{"formula": "bare (110) face of molybdenum", "case": "bis(ethylcyclopentadienyl)ruthenium adsorbed on a full inhibitor layer of acetylacetone (enol) (bound by Hacac → C5H7O2* + ½ H2; 3.3 per nm²), less one molecule per cell,, 1.54 nm² cell", "xc": "r²SCAN+rVV10", "shortest H–Mo distance between the molecule and the surface (H in the molecule, Mo in the surface) [angstrom]": 3.10, "height of the precursor's Ru relative to the undisturbed layer's topmost non-H atom [angstrom]": 2.5, "q_Bader of the adsorbed molecule [e]": -0.01}